Simulation summary

surface-bound SiI3N(CH3)2 on silicon-terminated Mo3Si(110) was studied in optB88-vdW//rev-vdW-DF2 (remark: the same calculation in rev-vdW-DF2 missed its lab check on binding energies; an adsorbate has partly split), where its harmonic free energy of adsorption at 10 Pa and 200 °C equals -0.02 eV, its harmonic free energy of adsorption at 10 Pa and 300 °C equals 0.29 eV and its harmonic free energy of adsorption at 10 Pa and 400 °C equals 0.59 eV.

Within DFT (r2SCAN), an O atom (bonded to 3 In and 1 Zn at 1.96 to 2.30 Å) in low-density a-InGaZnO4 model with ρ = 5.53 g·cm⁻³ (defect-free quenched configuration #2) (remark: such values missed their lab check; a learned potential made the glass) is found to have a ¹⁷O quadrupolar coupling constant C_Q of -1.70 MHz and an asymmetry parameter of the nuclear quadrupole interaction of 0.28.

C2H2 adsorbed on Si-terminated NiSi2(111) was studied in rev-vdW-DF2, where its change in zero-point energy upon adsorption equals 0.11 eV, its Bader charge on the adsorbate (net) equals -1.45 e, its ΔΦ (after minus before adsorption) at one adsorbate per 1.15 nm² equals -0.23 eV and its highest harmonic vibrational frequency of the adsorbate equals 2966 1/cm.

Within RPBE//rev-vdW-DF2, CHCHC(O)CHC on the (0001) surface of ruthenium (remark: the same calculation in rev-vdW-DF2 missed its lab check) is found to have an E_f [CH4(g)/H2O(g)/H2(g) reference] of 6.68 eV.